First-principles data

Q: What does HSE give for CuCd₂Ti₆ (space group Fmmm, #69) (+0.75% uniaxial deformation along [010])?
A: The V/N is 17.4 A^3/atom.

Q: What does MACE-MPA-0 (machine-learned potential) give for Nb₅Ta (space group Cmmm, #65)?
A: The V/N is 18.3 A^3/atom.

Q: What does HSE give for HfCr2SiC4 (space group P3m1)?
A: The V/N is 11.4 A^3/atom.

Q: What does PET-OMat-S (machine-learned potential) give for Al₃In₂P₄As (space group R3m, #160)?
A: The V/N is 23.5 A^3/atom.